DFT results

r²SCAN with HSE06 band edges run on diamond cubic Si (Fd-3m), Ge on Si's site, in the growth that favours it most finished: defect formation energy of the 0 charge state for EF at the valence band edge = 0.06 eV
r²SCAN with HSE06 band edges run on AgPO3 (silver(I) metaphosphate) (P2_1/c, #14), C substitutional on O, 4e (0.12, 0.49, 0.67), under optimal growth conditions for forming this defect finished: defect formation energy of the -2 charge state for EF at the valence band edge = 9.47 eV
r²SCAN+rVV10 with HSE06 band edges run on K2NiF4-type rubidium tetrachlorocadmate, Cd antisite on the Rb site, growth conditions giving the lowest defect formation energy finished: defect formation energy of the +1 charge state for EF at the valence band edge = -1.99 eV, defect formation energy of the 0 charge state for EF at the valence band edge = 1.60 eV, defect formation energy of the -1 charge state for EF at the valence band edge = 4.92 eV
r²SCAN with HSE06 band edges run on Li2OHI (Pnma, #62), F substitutional on O, growth conditions giving the lowest defect formation energy finished: defect formation energy of the +1 charge state for EF at the valence band edge = 0.34 eV, defect formation energy of the 0 charge state for EF at the valence band edge = 3.22 eV, defect formation energy of the -1 charge state for EF at the valence band edge = 5.88 eV
r²SCAN with HSE06 band edges run on YNiSb (F-43m), Sb vacancy, in the growth that favours it most finished: defect formation energy of the +2 charge state for EF at the valence band edge = 3.26 eV, defect formation energy of the +1 charge state for EF at the valence band edge = 2.73 eV, defect formation energy of the 0 charge state for EF at the valence band edge = 2.94 eV
r²SCAN with HSE06 band edges run on Sc11Nb3O24 (P1), F on O's site, site 1a at 0.31 0.76 0.12, in the growth that favours it most (remark: further charges may be stable) finished: defect formation energy of the +1 charge state for EF at the valence band edge = -3.25 eV
r²SCAN with HSE06 band edges run on MgTa2O6 (Pbcn), Co on Mg's site, in the growth that favours it most (remark: further charges may be stable) finished: defect formation energy of the +3 charge state for EF at the valence band edge = -3.96 eV, defect formation energy of the +2 charge state for EF at the valence band edge = -3.33 eV, defect formation energy of the +1 charge state for EF at the valence band edge = -2.11 eV, defect formation energy of the 0 charge state for EF at the valence band edge = 0.10 eV, defect formation energy of the -1 charge state for EF at the valence band edge = 4.99 eV
r²SCAN with HSE06 band edges run on TiFeRuSi (F-43m), Al on Si's site, in the growth that favours it most finished: defect formation energy of the 0 charge state for EF at the valence band edge = 0.23 eV, defect formation energy of the -1 charge state for EF at the valence band edge = 0.23 eV